Simulation summary

Compound  Space group  Method  Result
tetragonal Pb2TlBr5  I4/mcm, #140  HSE06+D3  net spin moment 0.00 μB per atom
tetragonal PdKP  P4/mmm, #123  r2SCAN meta-GGA  cell volume per atom 32.7 Å^3/atom
Cs2PtI6  Fm-3m  a fit to the RPA's screening (on r2SCAN's bands)  screening parameter μ 1.14 Å⁻¹
rhombohedral TlNaTe2  R-3m, #166  r2SCAN+rVV10  density 6.48 g/cm³; cohesive energy Ec 2.56 eV/atom; DOS(EF) 0.404 per eV per atom
KTlCl2  P4/nmm  HSE06 hybrid DFT  calculated minimum direct energy gap 3.79 eV
rhombohedral Na2GeTeO6  R3, #146  HSE06 hybrid DFT  net spin moment 0.00 μB per atom
cubic Re2WZr  Fm-3m, #225  r2SCAN, from the optical spectrum  free-carrier plasma frequency ωp 3.61 eV
BaMg2IrH8  P-3m1  r2SCAN+rVV10  ΔHf -0.47 eV/atom